{"compound": "C3H7FeN2O2S", "space_group": "P-1, no. 2", "method": "r2SCAN+rVV10", "principal component of the electric field gradient at the iron site [×10²¹ V/m²]": -4.94, "ηQ(Fe)": 0.83, "principal component of the electric field gradient at the sulfur site [×10²¹ V/m²]": -11.2, "ηQ(S)": 0.95, "unsigned quadrupole coupling constant (QCC) of S [MHz]": 18.8, "highest S NQR frequency [MHz]": 10.7}
{"compound": "Tc2NiKO8", "space_group": "C2/m, no. 12", "method": "r2SCAN+U", "principal component of the electric field gradient at the potassium site [×10²¹ V/m²]": -2.69, "ηQ(K)": 0.11, "unsigned quadrupole coupling constant (QCC) of K [MHz]": 3.92, "highest K NQR frequency [MHz]": 1.96, "principal component of the electric field gradient at the nickel site [×10²¹ V/m²]": -1.29, "ηQ(Ni)": 0.25}
{"compound": "NiAg2SrF6", "space_group": "P21/c, no. 14", "method": "r2SCAN+U", "principal component of the electric field gradient at the nickel site [×10²¹ V/m²]": -1.24, "ηQ(Ni)": 0.76, "unsigned quadrupole coupling constant (QCC) of Ni [MHz]": 4.85, "highest Ni NQR frequency [MHz]": 2.65}
{"compound": "Li2ReF6", "space_group": "P42/mnm", "method": "r2SCAN", "principal component of the electric field gradient at the lithium site [×10²¹ V/m²]": -0.03, "ηQ(Li)": 0.41, "unsigned quadrupole coupling constant (QCC) of Li [MHz]": 0.029, "highest Li NQR frequency [MHz]": 0.015, "principal component of the electric field gradient at the rhenium site [×10²¹ V/m²]": 7.88, "ηQ(Re)": 0.80}
{"compound": "Cs2ScTe3O12", "space_group": "R-3m", "method": "r2SCAN", "principal component of the electric field gradient at the cesium site [×10²¹ V/m²]": -0.77, "ηQ(Cs)": 0.00, "unsigned quadrupole coupling constant (QCC) of Cs [MHz]": 0.064, "highest Cs NQR frequency [MHz]": 0.014, "principal component of the electric field gradient at the scandium site [×10²¹ V/m²]": -1.51, "ηQ(Sc)": 0.00}
{"compound": "Au2AgLa3", "space_group": "P4/mmm, no. 123", "method": "r2SCAN", "principal component of the electric field gradient at the silver site [×10²¹ V/m²]": 1.01, "ηQ(Ag)": 0.00}
{"compound": "WTiZnBa3O9", "space_group": "P63mc, no. 186", "method": "r2SCAN", "principal component of the electric field gradient at the zinc site [×10²¹ V/m²]": 0.90, "ηQ(Zn)": 0.00, "unsigned quadrupole coupling constant (QCC) of Zn [MHz]": 2.65, "highest Zn NQR frequency [MHz]": 0.796, "principal component of the electric field gradient at the titanium site [×10²¹ V/m²]": 2.20, "ηQ(Ti)": 0.00}
{"compound": "Rh12Zr2P7", "space_group": "P-3, no. 147", "method": "r2SCAN", "principal component of the electric field gradient at the zirconium site [×10²¹ V/m²]": -1.17, "ηQ(Zr)": 0.00, "unsigned quadrupole coupling constant (QCC) of Zr [MHz]": 4.98, "highest Zr NQR frequency [MHz]": 1.49}